- TiNaCs$_2$Cl$_6$ (Fm-3m), at a pressure of 6 GPa: DFT (r2SCAN) (remark: doubtful: the average over energy may be far from the value at the Fermi level itself, and can even change the other way) density of states within about 0.2 eV of the Fermi level 0.684 states/eV per atom
- RuNi5 (Amm2), +1.2% biaxial strain in the (010) plane: hybrid DFT (HSE06) density of states within about 0.2 eV of the Fermi level 0.343 states/eV per atom, spin polarisation near the Fermi level -29.78 %, largest spin moment on one atom 1.662 μB
- α-Hf: WC density of states within about 0.2 eV of the Fermi level 0.825 states/eV per atom, mean Fermi velocity 3.509 10⁵ m/s
- BaGe$_2$ (I4/mmm): DFT (PBEsol) density of states within about 0.2 eV of the Fermi level 0.351 states/eV per atom, mean Fermi velocity 9.068 10⁵ m/s, shear modulus (Hill average) 21.49 GPa, Young's modulus (Hill average) 56.47 GPa, energy relative to the I41/amd structure 198.5 meV/atom, Poisson's ratio (Hill average) 0.314